First-principles data

DFT-r2SCAN run on thortveitite-type Sc2Ge2O7 finished: total magnetic moment per atom = 0.00 μB/atom
DFT-r2SCAN run on Li3CuFe2O6 (C2/m) finished: total magnetic moment per atom = 0.00 μB/atom
r2SCAN+rVV10 run on Cu2Te (C2/m) finished: total magnetic moment per atom = 0.00 μB/atom
r2SCAN+rVV10 run on Ba15TiP48 (P1) (remark: the magnetic order is undecided) finished: total magnetic moment per atom = 0.03 μB/atom
DFT-r2SCAN run on Pd5In2Al (Pbam) finished: total magnetic moment per atom = 0.00 μB/atom
r2SCAN+rVV10 run on InNbO3 (R-3) finished: total magnetic moment per atom = 0.00 μB/atom
r2SCAN+rVV10 run on perovskite BaZrS3 (Pnma) finished: total magnetic moment per atom = 0.00 μB/atom
DFT-r2SCAN run on Co10Ge3O16 (R-3m) (remark: the magnetic order is undecided) finished: total magnetic moment per atom = 0.21 μB/atom
DFT-r2SCAN run on FeGaAl (Pmmm) finished: total magnetic moment per atom = 0.00 μB/atom
r2SCAN+U run on Ba2CoO4 (P21/c) finished: total magnetic moment per atom = 0.00 μB/atom
DFT-r2SCAN run on alpha-quartz BeF2 (P3121) finished: total magnetic moment per atom = 0.00 μB/atom
r2SCAN+rVV10 run on Ag2In2SiSe6 (Cc) finished: total magnetic moment per atom = 0.00 μB/atom
DFT-r2SCAN run on monoclinic PdSe2 finished: total magnetic moment per atom = 0.00 μB/atom
DFT-PBEsol run on Y2In (P6_3/mmc) (remark: the magnetic order is undecided) finished: total magnetic moment per atom = 0.11 μB/atom
DFT-r2SCAN run on Sc5GeSe5 (C2/m) finished: total magnetic moment per atom = 0.00 μB/atom
DFT-r2SCAN run on orthorhombic PbZrO3 finished: total magnetic moment per atom = 0.00 μB/atom
DFT-r2SCAN run on Ba2AgCd (Amm2) finished: total magnetic moment per atom = 0.00 μB/atom
DFT-r2SCAN run on CaRhGa6 (P4/mmm) finished: total magnetic moment per atom = 0.00 μB/atom
r2SCAN+rVV10 run on GdAgTe2 (P-42_1m) finished: total magnetic moment per atom = 0.00 μB/atom
DFT-PBEsol run on Cr3GeN (P-42_1m) (remark: the magnetic order is undecided) finished: total magnetic moment per atom = 0.10 μB/atom
DFT-r2SCAN run on DyNi4P3 (P4/mmm) (remark: 4f moments left out) finished: total magnetic moment per atom = 0.00 μB/atom
DFT-r2SCAN run on MnCo3Al2 (P4/mmm) (remark: the magnetic order is undecided) finished: total magnetic moment per atom = 0.00 μB/atom
DFT-r2SCAN run on Ta3Mo3N4 (P4mm) finished: total magnetic moment per atom = 0.00 μB/atom
r2SCAN+rVV10 run on CuAlGeS4 (I-4) finished: total magnetic moment per atom = 0.00 μB/atom
DFT-r2SCAN run on TmPt2Si (Pnma) (remark: 4f moments left out) finished: total magnetic moment per atom = 0.00 μB/atom
r2SCAN+rVV10 run on MoGa31Sb24As8 (Cm) (remark: the magnetic order is undecided) finished: total magnetic moment per atom = 0.00 μB/atom
DFT-r2SCAN run on ZrTaTc2 (Fm-3m) finished: total magnetic moment per atom = 0.00 μB/atom
DFT-r2SCAN run on Sn2Te3 (R-3m) finished: total magnetic moment per atom = 0.00 μB/atom
r2SCAN+rVV10 run on In2GeTe (R-3m) finished: total magnetic moment per atom = 0.00 μB/atom
DFT-r2SCAN run on MnPd2 (Cmmm) finished: total magnetic moment per atom = 0.00 μB/atom
rev-vdW-DF2 run on CaSn4Te5 (I4/mmm) finished: total magnetic moment per atom = 0.00 μB/atom
r2SCAN+rVV10 run on La4ZnTe3 (Cmmm) finished: total magnetic moment per atom = 0.00 μB/atom